formula, space group, system, functional, surface energy [J m⁻²]
CH3N5OZn, Pbcm, "(100) surface, ending in H over O", r2SCAN+rVV10, 0.26